| formula | space group | system | functional | remark | result |
|---|---|---|---|---|---|
| orthorhombic GaAlO3 | Pna2_1, orthorhombic | (010) facet | r2SCAN | - | surface energy per unit area 1.58 J m⁻² |
| tetragonal BaCu2O2 | I4_1/amd, tetragonal | - | r2SCAN | no self-trapped carrier was found | energy gain on self-trapping of an excess electron 0.00 eV |
| orthorhombic Mn(BF4)F | Pnma, orthorhombic | - | r2SCAN+U | - | rigidity modulus 12 GPa; Young modulus 31 GPa |
| TaAlGe | Fdd2 | - | r2SCAN | - | rigidity modulus 101 GPa; Young modulus 249 GPa |